Simulation summary

## D03 Fe3Co (space group Fm-3m)
r2SCAN results
modulus of rigidity: 100 GPa
Young's modulus (Y): 258 GPa

## rhombohedral ZrGdN₂ (space group R3̄m)
r2SCAN results
modulus of rigidity: 148 GPa
Young's modulus (Y): 359 GPa

## hexagonal V₃Ta₂B₄ (space group P6̄m2)
r2SCAN results
modulus of rigidity: 218 GPa
Young's modulus (Y): 519 GPa

## orthorhombic LuTlSb₂O₈ (space group Imm2)
r2SCAN+rVV10 results
modulus of rigidity: 48 GPa
Young's modulus (Y): 131 GPa

## Heusler AlHfCu₂ (space group Fm3̄m)
r2SCAN results
modulus of rigidity: 59 GPa
Young's modulus (Y): 155 GPa

## cubic NiTiAs (space group F4̄3m)
r2SCAN results
modulus of rigidity: 61 GPa
Young's modulus (Y): 163 GPa

## triclinic Ca₂B₂O₅ (calcium pyroborate) (space group P1̄)
r2SCAN results
modulus of rigidity: 39 GPa
Young's modulus (Y): 103 GPa

## Ni6SbTe2 (space group I4mm)
r2SCAN results
modulus of rigidity: 47 GPa
Young's modulus (Y): 124 GPa